r2SCAN meta-GGA gives ZnPtO₂ (P4₂/mmc) a formation energy from the elements of -1.0 eV atom⁻¹. r²SCAN+rVV10 predicts that Cr₂GeTe₃ (P6̄m2) has a total magnetic moment per atom of 1.3 μ_B/atom.